Computed values

DFT-r2SCAN run on MoC (molybdenum monocarbide) (P-6m2), titanium impurity atoms dissolved, element-rich limits at μi = μi(pure element) or where a vacancy formation energy reaches zero, other compounds neglected (remark: this method missed its lab check) finished: activation energy for Mo-vacancy-mediated diffusion at equilibrium under Mo-rich conditions, referenced to the most stable site = 8.68 eV, activation energy for Mo-vacancy-mediated diffusion at equilibrium under C-rich conditions, referenced to the most stable site = 8.25 eV
PBEsol on r2SCAN geometries run on Mo2C (Pbcn), dissolved Hf, rich limits set by the pure elements or spontaneous vacancies, ignoring other compounds (remark: the same calculation in r2SCAN missed its lab check) finished: activation energy for Mo-vacancy-mediated diffusion at equilibrium under Mo-rich conditions, referenced to the most stable site = 5.66 eV, activation energy for Mo-vacancy-mediated diffusion at equilibrium under C-rich conditions, referenced to the most stable site = 5.35 eV
RPBE on r2SCAN geometries run on Mo3Al (Pm-3n), dissolved W, rich limits set by the pure elements or spontaneous vacancies, ignoring other compounds (remark: the same calculation in r2SCAN missed its lab check) finished: activation energy for Mo-vacancy-mediated diffusion at equilibrium under Mo-rich conditions, referenced to the most stable site = 6.31 eV, activation energy for Mo-vacancy-mediated diffusion at equilibrium under Al-rich conditions, referenced to the most stable site = 6.01 eV
RPBE on r2SCAN geometries run on MoSi2 (molybdenum disilicide) (I4/mmm), yttrium impurity atoms dissolved, element-rich limits at μi = μi(pure element) or where a vacancy formation energy reaches zero, other compounds neglected (remark: the same calculation in r2SCAN missed its lab check; may not be converged with the cell's size; this route is in doubt) finished: activation energy for Mo-vacancy-mediated diffusion at equilibrium under Mo-rich conditions, referenced to the most stable site = 9.65 eV, activation energy for Mo-vacancy-mediated diffusion at equilibrium under Si-rich conditions, referenced to the most stable site = 7.20 eV